We ran DFT-r2SCAN on Cu3AlPt2TaTi in No. 25 (-3% biaxial strain in the (001) plane, other dimensions held) and found that its ⟨d_NN⟩ is 2.559 Å, its shortest center-to-vertex distance in the Al coordination polyhedron is 2.534 Å and its longest Al bond length in the first coordination shell is 2.747 Å.
When FeB-type titanium monosilicide in No. 62 (+2.25% shear strain between [001] and [010]) is calculated with DFT-r2SCAN, the ⟨d_NN⟩ is 2.465 Å, the shortest center-to-vertex distance in the Ti coordination polyhedron is 2.558 Å and the longest Ti bond length in the first coordination shell is 2.753 Å.
We ran r²SCAN+D3(BJ) on Pt4S3Se3Te2 in Cm (+1.8% shear strain between [100] and [010]) and found that its ⟨d_NN⟩ is 2.491 Å, its shortest center-to-vertex distance in the Te coordination polyhedron is 2.642 Å and its longest Te bond length in the first coordination shell is 2.666 Å.
When Zr2N2Te in No. 164 (+1.5% uniaxial strain along [11-20], other dimensions held) is calculated with DFT-r2SCAN, the ⟨d_NN⟩ is 2.349 Å, the shortest center-to-vertex distance in the Zr coordination polyhedron is 2.157 Å and the longest Zr bond length in the first coordination shell is 2.191 Å.
We ran DFT-r2SCAN on MnAg2Sn in Fm-3m (on the lattice of MnPd2Sn) and found that its ⟨d_NN⟩ is 2.769 Å and its average distance from the Ag site to its 8 nearest neighbors is 2.769 Å.
When GaCuAu2 in No. 123 (on the lattice of Pt2CuGa) is calculated with DFT-r2SCAN, the ⟨d_NN⟩ is 2.661 Å and the average distance from the Au site to its 12 nearest neighbors is 2.709 Å.
We ran r²SCAN+rVV10 on Sc2STe2 in No. 166 (+1.6% biaxial strain in the (0001) plane, other dimensions held) and found that its ⟨d_NN⟩ is 2.807 Å, its shortest center-to-vertex distance in the S coordination polyhedron is 2.795 Å and its longest S bond length in the first coordination shell is 2.795 Å.
We ran DFT-PBEsol on BaAg2MnSe4 in I222 (on the lattice of BaAg2MnS4) and found that its ⟨d_NN⟩ is 2.451 Å and its average distance from the Se site to its 3 nearest neighbors is 2.474 Å.
We ran DFT-r2SCAN on ZnZrMg in No. 129 (on the lattice of MgZrAg) and found that its ⟨d_NN⟩ is 2.878 Å and its average distance from the Zn site to its 12 nearest neighbors is 3.037 Å.
When W3TiC2N2 in No. 156 (on the lattice of CrW3C2N2) is calculated with DFT-r2SCAN, the ⟨d_NN⟩ is 2.134 Å and the average distance from the Ti site to its 6 nearest neighbors is 2.150 Å.
When Al2CdC in No. 194 (on the lattice of GaAl2C) is calculated with DFT-r2SCAN, the ⟨d_NN⟩ is 2.246 Å and the average distance from the Cd site to its 12 nearest neighbors is 2.970 Å.
When CoWGe in No. 62 (on the lattice of VCoGe) is calculated with DFT-r2SCAN, the ⟨d_NN⟩ is 2.359 Å and the average distance from the W site to its 11 nearest neighbors is 2.697 Å.
When Al5SiTe4 in I4/m (on the lattice of Sc5SiTe4) is calculated with DFT-r2SCAN, the ⟨d_NN⟩ is 2.726 Å and the average distance from the Al site to its 6 nearest neighbors is 2.924 Å.
We ran DFT-PBEsol on PtFeHfSi2 in No. 119 (on the lattice of HfFeNiSi2) and found that its ⟨d_NN⟩ is 2.350 Å and its average distance from the Pt site to its 4 nearest neighbors is 2.264 Å.
When Pb4SSe3 in No. 166 (on the lattice of Ba4SSe3) is calculated with DFT-r2SCAN, the ⟨d_NN⟩ is 3.285 Å and the average distance from the Pb site to its 6 nearest neighbors is 3.295 Å.
When GaInLa4N2 in No. 187 (on the lattice of Sc4InGaN2) is calculated with DFT-PBEsol, the ⟨d_NN⟩ is 2.451 Å and the average distance from the La site to its 3 nearest neighbors is 2.307 Å.
We ran DFT-HSE06 on MoRb2OCl5 in No. 107 (on the lattice of Cs2MoOCl5) and found that its ⟨d_NN⟩ is 2.537 Å and its average distance from the Rb site to its 12 nearest neighbors is 3.712 Å.
We ran DFT-r2SCAN on AlNi4Sc2Si3 in No. 115 (+2.25% shear strain between [110] and [001]) and found that its ⟨d_NN⟩ is 2.373 Å, its shortest center-to-vertex distance in the Si coordination polyhedron is 2.200 Å and its longest Si bond length in the first coordination shell is 2.336 Å.
We ran DFT-r2SCAN on Rh3TiCa2 in No. 166 (+3.6% biaxial strain in the (11-20) plane, other dimensions held) and found that its ⟨d_NN⟩ is 2.744 Å, its shortest center-to-vertex distance in the Rh coordination polyhedron is 2.612 Å and its longest Rh bond length in the first coordination shell is 3.313 Å.
When Cu4LaBa3 in No. 123 (on the lattice of Ba3LaAu4) is calculated with DFT-r2SCAN, the ⟨d_NN⟩ is 3.185 Å and the mean radius of the first coordination shell around the copper site is 3.257 Å.
When CuFeO2 in P63/mmc (spins 90° spiral) is calculated with DFT-PBEsol, the ⟨d_NN⟩ is 1.864 Å.
We ran DFT-HSE06 on Al2AgCuTe4 in No. 1 (+3% biaxial strain in the (001) plane, other dimensions held) and found that its ⟨d_NN⟩ is 2.637 Å, its shortest center-to-vertex distance in the Al coordination polyhedron is 2.542 Å and its longest Al bond length in the first coordination shell is 2.887 Å.
We ran DFT-r2SCAN on Ca2Ni2O5 in P4/mmm (+3.6% biaxial strain in the (110) plane, other dimensions held) and found that its ⟨d_NN⟩ is 2.036 Å, its shortest center-to-vertex distance in the Ni coordination polyhedron is 1.893 Å and its longest Ni bond length in the first coordination shell is 1.910 Å.
We ran DFT-r2SCAN on GaCu2BSe4 in No. 40 (on the lattice of Cu2InBSe4) and found that its ⟨d_NN⟩ is 2.236 Å and its average distance from the Ga site to its 4 nearest neighbors is 2.487 Å.
When HfIrSi in P-62m (on the lattice of TiIrSi) is calculated with DFT-r2SCAN, the ⟨d_NN⟩ is 2.498 Å and the average distance from the Hf site to its 15 nearest neighbors is 2.930 Å.
We ran DFT-r2SCAN on NiPtMoMn in No. 47 (on the lattice of VMoPtNi) (remark: doubtful) and found that its ⟨d_NN⟩ is 2.612 Å and its average distance from the Mn site to its 12 nearest neighbors is 2.675 Å.
When NiCoSi2 in No. 4 (+3.6% biaxial strain in the (010) plane, other dimensions held) is calculated with DFT-r2SCAN, the ⟨d_NN⟩ is 2.343 Å, the shortest center-to-vertex distance in the Ni coordination polyhedron is 2.358 Å and the longest Ni bond length in the first coordination shell is 2.832 Å.
We ran DFT-r2SCAN on Hf2Ti4NiSb in Pm (+1.6% biaxial strain in the (100) plane, other dimensions held) and found that its ⟨d_NN⟩ is 2.613 Å, its shortest center-to-vertex distance in the Ti coordination polyhedron is 2.495 Å and its longest Ti bond length in the first coordination shell is 3.276 Å.
When NiZn7Pt in No. 42 (on the lattice of PtZn7Ag) is calculated with DFT-r2SCAN, the ⟨d_NN⟩ is 2.634 Å and the average distance from the Ni site to its 12 nearest neighbors is 2.685 Å.
When 15R-silicon carbide (+1.5% shear strain between [11-20] and [1-100]) is calculated with DFT-r2SCAN, the ⟨d_NN⟩ is 1.879 Å, the shortest center-to-vertex distance in the Si coordination polyhedron is 1.878 Å and the longest Si bond length in the first coordination shell is 1.894 Å.
When zinc peroxide (ZnO2) in No. 205 (+3% uniaxial strain along [111], other dimensions held) is calculated with DFT-HSE06, the ⟨d_NN⟩ is 1.686 Å, the shortest center-to-vertex distance in the Zn coordination polyhedron is 2.126 Å and the longest Zn bond length in the first coordination shell is 2.142 Å.
When Pb2HgMgAs4 in No. 82 (+1% biaxial strain in the (001) plane, other dimensions held) is calculated with DFT-r2SCAN, the ⟨d_NN⟩ is 2.671 Å, the shortest center-to-vertex distance in the As coordination polyhedron is 2.643 Å and the longest As bond length in the first coordination shell is 2.739 Å.